Calculated properties

C migration by the interstitial mechanism in cubic Y2O3 [Ia-3] (path: the lowest for long-range travel, charge +4) was studied in HSE06 (remark: not checked against measurements), where its migration energy equals 2.09 eV.
Within RPBE, V_Si on Si-terminated C49-HfSi₂(021) (most stable of the surface-atom displacements tried in the original surface cell) (remark: the same calculation in r2SCAN missed its lab check on pure metals' adatoms; a lower path may exist; uses lower magnetic states in which it wasn't relaxed) is found to have an E_m⊥, migration barrier perpendicular to the [100] direction of 1.80 eV and an E_a of diffusion ⊥ [100], formation energy included, stoichiometric crystal at 300 °C of 2.81 eV.
W diffusing by the vacancy mechanism in molybdenum [Im3̄m] (substituting for Mo, as a complex with a vacant Mo site) was studied in PBEsol on r2SCAN geometries (remark: not checked against measurements), where its 3D migration barrier equals 1.47 eV, its highest saddle-point energy for solute jumps, relative to the most stable solute–vacancy pair equals 1.47 eV and its E_b(solute–vacancy), with E_b > 0 for attraction equals 0.00 eV.
Within r2SCAN, diffusion of the Mo self-interstitial in bulk tetragonal MoSi2 (remark: this method missed its lab check) is found to have an E_m of 1.38 eV.